Simulation summary

orthorhombic In₄GaAsBi₄ (Imm2, orthorhombic), constrained to the In₄GaAsSb₄ lattice / r2SCAN+D3(BJ) / N(E) within ~0.2 eV of EF 0.035 states/eV per atom
CaPt2GaGe (I4mm) / DFT-r2SCAN / N(E) within ~0.2 eV of EF 0.525 states/eV per atom / Drude plasma energy ħω_p averaged over directions 4.867 eV / ωp (basal plane) 5.002 eV / ωp ∥ c 4.584 eV / ⟨ρλ⟩ (orientational average) 12.30 10⁻¹⁶ Ω m² / basal-plane ρλ 10.64 10⁻¹⁶ Ω m²
monoclinic CoPt₂Ni (P2/m, monoclinic), ε_biax = +2.4% in the (001) plane / LAK / N(E) within ~0.2 eV of EF 0.401 states/eV per atom / mean Fermi velocity ⟨vF⟩ 6.124 10⁵ m/s / near-EF spin polarization -22.81 % / maximum atom-resolved spin moment 2.167 μB
MoVS2Se2 (P3m1), at 4 GPa / DFT (LDA) / N(E) within ~0.2 eV of EF 0.491 states/eV per atom / near-EF spin polarization -9.84 % / maximum atom-resolved spin moment 0.276 μB
hexagonal ZrTiBSe (P-6m2, hexagonal), constrained to the ZrTiCSe lattice / LAK / N(E) within ~0.2 eV of EF 0.447 states/eV per atom
TaPd (P4/mmm) / MS2 / N(E) within ~0.2 eV of EF 0.737 states/eV per atom / mean Fermi velocity ⟨vF⟩ 5.139 10⁵ m/s
RuCoNiAl3 (P4mm), +1% biaxial strain in the (001) plane / HSE12 / N(E) within ~0.2 eV of EF 0.172 states/eV per atom / strain-induced change in total energy 3.130 meV/atom / mean biaxial stress (tension positive) 4.042 GPa
rhombohedral La₂GaNiO₆ (R-3, rhombohedral) / DFT-PBEsol / N(E) within ~0.2 eV of EF 0.202 states/eV per atom / near-EF spin polarization 91.18 % / maximum atom-resolved spin moment 0.764 μB
TiIrCoIn (F-43m), on the lattice of ScIrCoIn / DFT-r2SCAN / N(E) within ~0.2 eV of EF 0.375 states/eV per atom / mean Fermi velocity ⟨vF⟩ 4.135 10⁵ m/s / near-EF spin polarization 73.54 % / maximum atom-resolved spin moment 1.498 μB
VIr3 (Pm-3m) / optB88-vdW / N(E) within ~0.2 eV of EF 0.598 states/eV per atom / mean Fermi velocity ⟨vF⟩ 4.553 10⁵ m/s
LaPdBi2 (P4/nmm) / DFT-HSE06 / N(E) within ~0.2 eV of EF 0.481 states/eV per atom
monoclinic Zr₅Mo (C2/m, monoclinic) / r2SCAN+SOC / N(E) within ~0.2 eV of EF 1.221 states/eV per atom